Q: What does r2SCAN give for AlTi4N2 in Cmcm?
A: The volume is 12.5 Å³/atom.

Task: estimate the PBEsol+DMFT at 600 K, paramagnetic result for Tl2Fe(SO4)2·6H2O Tutton salt.
Answer: largest instantaneous local moment along one axis by DMFT 3.89 μB, paramagnet's largest lasting local moment along one axis by DMFT 3.87 μB and gap of the paramagnet by DMFT 3.24 eV